{"formula": "Al3Ti (titanium trialuminide)", "sg": "I4/mmm, no. 139", "case": "chemical (antisite) disorder, D0_22 structure, long-range order parameter S = 0.50 (1 = ordered, 0 = random), static lattice, orientationally averaged", "xc": "PBEsol + Kubo-Greenwood", "remark": "not checked against measurements; a cell changed shape, which a film might not allow", "residual resistivity [μΩ cm]": 145}
{"formula": "amorphous SiO2 surface bearing 4.1 OH groups per nm²", "case": "reaction MoF6 → MoF5* + F* at a full inhibitor layer of (dimethylamino)trimethylsilane (bound by SiMe3(NMe2) + H* → SiC3H9* + C2H7N; 2.8 per nm²), less one molecule per cell,, 1.45 nm² supercell, gas pressure 10 Pa", "xc": "transition-state theory on r2SCAN+rVV10", "remark": "not checked against measurements; an unconfirmed saddle; one patch of a glass that a learned potential made; the slab has a lower form; with estimated vibrations", "log10 of the prefactor of the reaction from the adsorbed state in s⁻¹ (400 °C)": 11.2, "log10 of the rate constant of the reaction from the adsorbed state in s⁻¹ (400 °C)": 7.7}